Computed values

Si-C bond oxidation by H₂O₂(aq) (low-k organosilicate, cluster model Si(OH)₃-CH₃), stepwise oxidation mechanism, 3 additional explicit waters, etchant concentration 1 mol/L / ωB97M-V/SMD//B3LYP-D4 (remark: this method missed its lab check; probably too high, as this functional overestimates saddles with a long O-O bond) / Gibbs energy of the second transition state relative to the separated reactants (C-O forms, Si-C breaks and O-O breaks, 25 °C): 174.4 kJ/mol
aqueous cleavage of the Sn-O bond of Sn(OH)3-OZn(OH)(H2O)2 (a cluster model of an oxide of In, Ga, Zn or Sn, such as IGZO or ITO) by H3PO4, extra explicit waters: 3, etchant: 1 M, path: new group binds to the metal first / ωB97M-V/C-PCM//B3LYP-D4 (remark: this method missed its lab check; in ωB97M-V/SMD it lies below a neighboring minimum, so is no barrier from that side; includes the metal's uptake of water; the metal may hold too few waters; forms with a further bridge, which can be much lower, were left out) / Gibbs energy ΔG of transition state 2 (transfer of hydrogen) relative to the infinitely separated reactants at 25 °C: -111.1 kJ mol⁻¹
HF₂⁻ attack on a Si(OSiH₃)(OH)₂-OSiH₃ cluster representing SiO₂ with Si–O bond rupture in aqueous medium, 3 additional explicit H₂O, etchant at 1 mol L⁻¹, associative reaction path / r2SCAN-D4/SMD//B3LYP-D4 (remark: this method missed its lab check; in ωB97M-V/SMD it lies below a neighboring minimum, so is no barrier from that side; the vibrations don't confirm a saddle) / Gibbs energy ΔG of transition state 2 (transfer of hydrogen) relative to the infinitely separated reactants at 25 °C: 27.9 kJ mol⁻¹
wet-etch step in which HF in water breaks the Si-N bond of the SiCN cluster model Si(CH₃)₂(NH₂)-NHSiH₃, 3 additional explicit H₂O, etchant at 1 mol L⁻¹, associative reaction path / ωB97M-V/C-PCM//B3LYP-D4 (remark: this method missed its lab check; in ωB97M-V/SMD it lies below a neighboring minimum, so is no barrier from that side) / Gibbs energy ΔG of transition state 2 (transfer of hydrogen) relative to the infinitely separated reactants at 25 °C: 34.8 kJ mol⁻¹
aqueous cleavage of the Ge-F bond of [GeF5-F]²⁻ by water (helped by HF), explicit solvation by 3 extra waters, 1 molar etchant, dissociative channel / PBE0-D3(BJ)/SMD//B3LYP-D4 (remark: this method missed its lab check; no saddle was found, so a constrained structure stands in for it; continuum solvation is poor at so high a charge) / ΔG_TS2 relative to the free reactants (Ge-O bond forming, T = 25 °C): 76.7 kJ mol⁻¹
the aqueous cleavage of the Si-O bond of Si(OH)3-OSiH3 (a cluster model of SiO2) by water, 4 further explicit waters, in pure water, associative path / ωB97M-V/C-PCM//B3LYP-D4 (remark: this method missed its lab check; in ωB97M-V/SMD it lies below a neighboring minimum, so is no barrier from that side) / Gibbs energy ΔG of transition state 2 (transfer of hydrogen) relative to the infinitely separated reactants at 25 °C: 84.3 kJ mol⁻¹ / ΔG(TS3, Si–O cleavage) vs. separated reactants at 25 °C: 73.1 kJ mol⁻¹
aqueous cleavage of the Si-O bond of Si(OSi(OH)3)2F-OSi(OH)3 (a cluster model of SiO2) by acid hydrolysis with H3O⁺, 3 additional explicit H₂O, etchant at 1 mol L⁻¹, associative reaction path / ωB97M-V/SMD//B3LYP-D4 (remark: this method missed its lab check; in ωB97M-V/SMD it lies below a neighboring minimum, so is no barrier from that side; probably too high, as the hydronium must stay beside the bond) / Gibbs energy ΔG of transition state 2 (transfer of hydrogen) relative to the infinitely separated reactants at 25 °C: 89.0 kJ mol⁻¹ / ΔG(TS3, Si–O cleavage + H transfer) vs. separated reactants at 25 °C: 89.1 kJ mol⁻¹
wet-etch step in which H₃PO₄ in water breaks the Si-O bond of the SiO₂ cluster model Si(OH)₃-OSiH₃, 3 additional explicit H₂O, etchant at 1 mol L⁻¹, associative reaction path / ωB97M-V/SMD//B3LYP-D4 (remark: this method missed its lab check; in ωB97M-V/SMD it lies below a neighboring minimum, so is no barrier from that side) / Gibbs energy ΔG of transition state 2 (transfer of hydrogen) relative to the infinitely separated reactants at 25 °C: 68.1 kJ mol⁻¹ / ΔG(TS3, Si–O cleavage) vs. separated reactants at 25 °C: 67.6 kJ mol⁻¹
the aqueous oxidation of the Ge-S bond of GeH2(OH)-SGeH3 (a cluster model of GeS2) by Br2, 3 further explicit waters, etchant at 1 mol/L, multistep oxidation / PBE0-D3(BJ)/SMD//B3LYP-D4 (remark: this method missed its lab check; the vibrations don't confirm a saddle) / Gibbs energy of the second transition state relative to the separated reactants (Ge-O forms and Ge-S breaks, 25 °C): 5.6 kJ/mol
the aqueous cleavage of the Ta-O bond of TaO(OH)2-OTaO(OH)2 (a cluster model of Ta2O5) by H2O2 (keeping its O-O bond), 3 further explicit waters, etchant at 1 mol/L, a path on which the metal first binds the new group / ωB97M-V/SMD//B3LYP-D4 (remark: this method missed its lab check; in ωB97M-V/SMD it lies below a neighboring minimum, so is no barrier from that side; includes the metal's uptake of water; the metal may hold too few waters; forms with a further bridge, which can be much lower, were left out) / Gibbs energy ΔG of transition state 2 (transfer of hydrogen) relative to the infinitely separated reactants at 25 °C: -59.1 kJ mol⁻¹
the aqueous cleavage of the Si-O bond of Si(OH)2F-OSiH3 (a cluster model of SiO2) by acid hydrolysis with H3O⁺, 1 further explicit water, etchant at 1 mol/L, associative path / ωB97M-V/SMD//B3LYP-D4 (remark: this method missed its lab check; a structure keeps a stray imaginary mode; with so few waters the separated reactants lie too high, so the etchant seems too reactive) / Gibbs free energy of TS2 (Si–O bond cleavage with H transfer) relative to the separated reactants at 25 °C: 81.3 kJ mol⁻¹
the aqueous cleavage of the Si-O bond of Si(OSiH3)2(CH3)-OSiH3 (a cluster model of a low-k organosilicate) by water (helped by NH4⁺), 3 further explicit waters, etchant at 1 mol/L, associative path / r2SCAN-D4/SMD//B3LYP-D4 (remark: this method missed its lab check; in ωB97M-V/SMD it lies below a neighboring minimum, so is no barrier from that side) / Gibbs free energy of TS2 (Si–O bond cleavage with H transfer) relative to the separated reactants at 25 °C: 93.3 kJ mol⁻¹